First-principles data

* CH2 on Cl-precovered Ir(111) (7.8 Cl/nm²), 1.03 nm² cell: RPBE//rev-vdW-DF2 (remark: the same calculation in rev-vdW-DF2 missed its lab check on clean surfaces; the layer rearranges into a higher form than its reference, and a lower one may exist; an adsorbed state may be short-lived; the search may have missed a lower arrangement of the layer) change in adsorption energy relative to the clean surface (positive = weaker binding) 0.92 eV
* HCO adsorbed on Ru(10-15) precovered with 1.2 dmpd per nm², 1.69 nm² cell, dmpd: 2,4-dimethylpentadienyl: r2SCAN+rVV10//rev-vdW-DF2 (remark: the same calculation in rev-vdW-DF2 missed its lab check on clean surfaces; the clean surface's cell may differ in width) change in adsorption energy relative to the clean surface (positive = weaker binding) -0.03 eV
* Mo(CH2CHCH2)Cp(CO)2 adsorbed on Mo(110) precovered with 11.4 O per nm², 1.75 nm² cell: RPBE//rev-vdW-DF2 (remark: the same calculation in rev-vdW-DF2 missed its lab check on clean surfaces; the layer rearranges into a higher form than its reference, and a lower one may exist; it may split as it lands; the layer has a lower arrangement that the search missed) change in adsorption energy relative to the clean surface (positive = weaker binding) 4.18 eV
* H2O(ads) on Rh(111) at a preadsorbed hfac coverage of 1.3 nm⁻², 1.57 nm² cell, hfac: hexafluoroacetylacetonate: optB88-vdW//rev-vdW-DF2 (remark: the same calculation in rev-vdW-DF2 missed its lab check on clean surfaces; the clean surface's cell may differ in width) change in adsorption energy relative to the clean surface (positive = weaker binding) -0.57 eV